[DFT (r2SCAN)] Se-doped GaAlAs2 (P-4m2, 1.56% of As sites substituted, 3.4×10²⁰ cm⁻³), ordered alloy, neutral dopants in a periodic supercell, undoped r2SCAN lattice parameters, without SOC (remark: the same calculation in HSE06 missed its lab check): computed bandgap shift upon doping, measured between the host-like band edges = -0.013 eV
[TASK on r2SCAN geometries] InAs (F-43m) with 6.25% of the As atoms replaced by Sb (1.1×10²¹ cm⁻³), periodic dopant array, charge state q = 0, cell fixed to the undoped r2SCAN+rVV10 lattice, no SOC (remark: the same calculation in HSE06 missed its lab check): computed bandgap shift upon doping, measured between the host-like band edges = 0.020 eV
[TASK on r2SCAN geometries] Si3Ge (P-4m2) with In on 3.12% of the Ge sites (3.8×10²⁰ cm⁻³), ordered alloy, periodic array of neutral dopants, at the undoped r2SCAN lattice, no spin-orbit coupling (remark: the same calculation in HSE06 missed its lab check): computed bandgap shift upon doping, measured between the host-like band edges = -0.108 eV
[LAK on r2SCAN geometries] germanium-doped diamond (Fd-3m, 0.781% of C sites substituted, 1.4×10²¹ cm⁻³), non-SOC calculation, ordered array of neutral impurities, host at its undoped r2SCAN lattice constants (remark: the same calculation in HSE06 missed its lab check): computed bandgap shift upon doping, measured between the host-like band edges = -0.148 eV